Task: estimate the r2SCAN result for a neutral Ir vacancy (site 1 of 2) in LiIr2AgO6 [R3] (40-atom cell, from the pure elements) (remark: doubtful: it includes the strain energy of another functional's geometry).
Answer: formation energy 2.28 eV

Task: estimate the r2SCAN result for a (100) slab of tetragonal Sc4 Se3 Si1 [I4/mmm, #139] (film thickness 8.1 Å).
Answer: avg. NN distance rNN 2.645 Å, slab thickness between the outermost nuclei 5.787 Å and closest atom–atom distance 2.529 Å

Q: What does HSE06 give for a (010) slab of monoclinic Au1 Cd1 K1 S2 [P2/c, #13] (film thickness 10.7 Å)?
A: The calculated lowest direct bandgap is 3.254 eV.

Task: estimate the PBEsol result for the (11-20) surface of Sc4Pt2CuZn [R-3m] (9.2 Å film).
Answer: average DOS within approximately ±0.2 eV of the Fermi level 0.876 states/eV per atom

Q: What does PBEsol give for triclinic In3 Mg19 Sn2 [P1, #1] (intermediate pair configuration)?
A: The average DOS within approximately ±0.4 eV of the Fermi level is 0.437 states/eV per atom.

Task: estimate the PET-OMat-S (machine-learned potential) result for monoclinic Al2 As1 Ga1 Sb2 [Cm, #8].
Answer: frequency of the lowest Γ-point optical mode (negative values denote imaginary frequencies) 61.28 cm^-1

Task: estimate the r2SCAN+D3(BJ) result for a neutral V(Se) center (site 2 of 3) in monoclinic ordered HfSe₁.₅Te₀.₅ [C2/m, #12] (periodic cell with 24 atoms).
Answer: average DOS within approximately ±0.4 eV of the Fermi level 0.298 states/eV per atom

Task: estimate the HSE06 result for a neutral V(Ta) center in trigonal Al3 Ru6 Ta2 Ti1 [P3̄m1, #164] (periodic cell with 36 atoms).
Answer: average DOS within approximately ±0.4 eV of the Fermi level 0.449 states/eV per atom

Q: What does rev-vdW-DF2+U give for a Sn(Bi) center in tetragonal Bi2 Mo1 O6 [P4₂/mnm, #136] (doped with 25% tin) (remark: doubtful)?
A: The calculated largest gap near EF is 0.515 eV.
In the lab, undoped Bi2 Mo1 O6 (Pca21) shows a band gap of 2.8 eV.

Q: What does HSE06 give for a (110) slab of tetragonal Ag2 Sc1 Zn1 [P4mm, #99] (film thickness 7.0 Å) (remark: doubtful: it includes the strain energy of another functional's geometry)?
A: The surface energy σ is 1.02 J/m^2.

Q: What does r2SCAN+SOC give for rhombohedral Pt3 Ti2 Zn2 [R3̄m, #166]?
A: The V/N is 16.1 Å3/atom.

Task: estimate the PET-OMat-S (machine-learned potential) result for a W(Nb) center in L12 NbRu₃ [Pm3̄m, #221] (1 of 8 replaced).
Answer: substitution energy E_sub 0.24 eV

Task: estimate the r2SCAN result for Ca4Sn2N [I41/amd].
Answer: heat of formation -0.86 eV atom⁻¹

Task: estimate the HSE06 result for trigonal H1 Ni2 [P3̄m1, #164] (remark: doubtful: it includes the strain energy of another functional's geometry).
Answer: heat of formation 0.04 eV atom⁻¹
In experiments on NiH0.5 (alloy), the formation enthalpy is -2.2 kJ/mol (298 K, calorimetry).

Task: estimate the HSE06 result for orthorhombic Mg2 S2 Se1 Zn1 [Cmc2₁, #36].
Answer: calculated band gap Eg 3.78 eV

Q: What does MS0 give for the (110) surface of Mg3IrAu2 [P4/mmm] (4.4 Å film)?
A: The vacuum work function is 3.70 eV.

Q: What does PBEsol give for a (110) slab of tetragonal Co1 Cu3 Ni1 [I4mm, #107] (film thickness 3.5 Å)?
A: The average DOS within approximately ±0.2 eV of the Fermi level is 0.946 states/eV per atom, the degree of spin polarisation around EF is -56.31 % and the max. atomic spin moment ms is 1.856 Bohr magnetons.

Task: estimate the r2SCAN+D3(BJ) result for a Cd(In) center (site 2 of 3) in orthorhombic ordered In₀.₃₇₅Ga₀.₂₅Al₀.₃₇₅As [P222, #16] (1 of 6 replaced) (remark: doubtful).
Answer: total spin moment per cell 0.269 Bohr magnetons and max. atomic spin moment ms 0.036 Bohr magnetons

Task: estimate the PBEsol result for monoclinic ordered Ga₀.₅Al₀.₅As₀.₁₂₅P₀.₁₂₅Sb₀.₇₅ [Cm, #8].
Answer: average DOS within approximately ±0.4 eV of the Fermi level 0.062 states/eV per atom and E_mix (ref. Ga₂Al₂AsSb₃ and Ga₂Al₂PSb₃, both P3m1) -0.393 meV/atom

Task: estimate the PBEsol result for a (112̄0) slab of trigonal ordered Mg₀.₂₅Zn₀.₇₅Te [P3m1, #156] (film thickness 6.5 Å).
Answer: electron affinity χ 3.47 eV

Q: What does r2SCAN+D3(BJ) give for a Mo(Nb) center (site 1 of 2) in trigonal Nb3 S4 [P3̄m1, #164] (1 of 12 replaced)?
A: The average DOS within approximately ±0.4 eV of the Fermi level is 0.322 states/eV per atom.

Q: What does r2SCAN+SOC give for a Hf(Zr) center in tetragonal Ge2 Ni1 Zr1 [P4/nmm, #129] (1 of 8 replaced)?
A: The average DOS within approximately ±0.4 eV of the Fermi level is 0.617 states/eV per atom.

Task: estimate the HSE06 result for Cd substituting for Zn in LiZn2GaS4 [I-42m] (1 in 8) (remark: doubtful: it includes the strain energy of another functional's geometry).
Answer: substitution energy E_sub 0.46 eV

Task: estimate the rVV10 result for tetragonal Cr1 O5 P1 [P4/n, #85].
Answer: magnetic moment 0.14 Bohr magnetons per atom

Task: estimate the HSE06+D3 result for a sheet of TiSn4Se10 [C2/m] (2 layers).
Answer: calculated band gap Eg 0.82 eV

Task: estimate the BEEF-vdW result for a neutral Sr vacancy (site 1 of 2) in Sr3HfAl2O9 [P-3m1] (45-atom cell, from the pure elements) (remark: doubtful: it includes the strain energy of another functional's geometry).
Answer: formation energy 8.95 eV

Task: estimate the HSEsol result for GdTi7C8 [Fmmm] (close pair).
Answer: average DOS within approximately ±0.4 eV of the Fermi level 0.162 states/eV per atom, degree of spin polarisation around EF 0.89 %, total spin moment per cell 13.84 Bohr magnetons and max. atomic spin moment ms 6.898 Bohr magnetons

Task: estimate the LDA result for a neutral V(F) center (next to 6 F and 3 Y) in trigonal F3 Y1 [P3̄c1, #165] (periodic cell with 24 atoms).
Answer: total spin moment per cell 1 Bohr magnetons and max. atomic spin moment ms 0.093 Bohr magnetons

Q: What does PBEsol give for the (101) surface of TiVAs [P4/nmm] (9.5 Å film)?
A: The vacuum work function is 3.31 eV.

Q: What does r2SCAN give for an atomically thin sheet of monoclinic Hf2 S8 Sn1 V1 [P2/m, #10] (layer count 2)?
A: The magnetic moment is 0.08 Bohr magnetons per atom.

Q: What does HSE03 give for a (112̄0) slab of trigonal ordered In₀.₅Ga₁.₅NAs [P3m1, #156] (film thickness 3.6 Å)?
A: The IP is 5.75 eV.

Q: What does PET-MAD-S 1.6 (machine-learned potential) give for cubic Se8 Si1 Ta4 [F4̄3m, #216]?
A: The Hill-averaged shear modulus GH is 31.40 GPa, the aggregate Young's modulus Y (VRH) is 82.56 GPa, the elastic tensor component C11 is 117.9 GPa, the elastic tensor component C12 is 52.36 GPa, the elastic tensor component C44 is 30.51 GPa and the ν_VRH is 0.315.